First-principles data

compound & symmetry & method & ΔE_f [eV atom⁻¹] \\
\hline
CaMnOS & No. 62 & r2SCAN meta-GGA & -2.21 \\
Fe4MgO16P4 & No. 1 & r2SCAN+U & -2.25 \\
LaO6SbSr2 & No. 148 & r2SCAN meta-GGA & -2.84 \\
C10H10N4PtS4 & No. 2 & r2SCAN+rVV10 & 0.02 \\
Na2ThPa2Te6 & C2/m & r2SCAN+rVV10 & -1.13 \\
Ni5Sn7 & No. 107 & r2SCAN meta-GGA & -0.10 \\
Fe5Ga2Si & I4/mmm & r2SCAN meta-GGA & -0.12 \\
Br2FKMn & No. 123 & r2SCAN+U+rVV10 & -2.04 \\
Sc5Sn4 & No. 193 & r2SCAN meta-GGA & -0.69 \\
B2KO6U & No. 148 & r2SCAN+U & -2.92 \\
ClCoO2Ra & No. 63 & r2SCAN+U & -2.07 \\
Ag5MgSn & No. 15 & r2SCAN meta-GGA & -0.01 \\
Mn4O12RaSr3 & No. 187 & r2SCAN+U & -2.49 \\
InIrO6Ti & No. 102 & r2SCAN meta-GGA & -1.88 \\
Sr4Pd & Pm-3m & r2SCAN meta-GGA & -0.28 \\
FeCo3 & C2/m & r2SCAN meta-GGA & -0.10 \\